- (101)-oriented alpha-cristobalite SiO$_{2}$ with 4.9 Q3 Si-OH surface sites per nm², band of the Si-O stretch of OH bonded to Si (mixed with the bend of OH bonded to Si; the lower in wavenumber of 2 such; one mode per cell) at the reacting site after the step O-HfCl3* + H2O → O-HfCl2(OH)* + HCl (earlier: HfCl4 binds at O-H and loses Cl as HCl), simulation cell of 1.6 nm²: r2SCAN+rVV10 (remark: not checked against measurements; the product may have lower forms) absolute IR intensity A per cell (E-field perpendicular to the surface) 65 km/mol